Computed values

When (cyclopentadienyl)tris(dimethylamido)hafnium adsorbed on a full inhibitor layer of trimethoxy(phenyl)silane (bound by SiPh(OMe)3 + H* → SiC8H11O2* + CH4O; 2.1 per nm²), less one molecule per cell, on amorphous SiO2 with 4.1 OH per nm² (1.45 nm² cell) is calculated with transition-state theory on rev-vdW-DF2//r²SCAN+rVV10 (remark: not checked against measurements; one patch of a glass that a learned potential made; the reference layer relaxed to a lower form; the slab has a lower form; with estimated vibrations), the activation energy for molecular desorption from the Arrhenius equation at 250 °C is 0.89 eV, the log10(k_des/s⁻¹) for molecular desorption at 150 °C is 8.5, the log10(k_des/s⁻¹) for molecular desorption at 250 °C is 10.5 and the log10(k_des/s⁻¹) for molecular desorption at 350 °C is 11.9.